monoclinic HfO2 (P21/c), cobalt at an interstitial site, spin-polarized, total moment 1 μB at charge state -2 and 0 μB at charge state -3 by HISS (remark: one charge is never the lowest (negative U); may be a broken-symmetry spin state; the host also self-traps holes; such values missed their lab check) => vertical emission energy for radiative hole capture at charge state -3 5.37 eV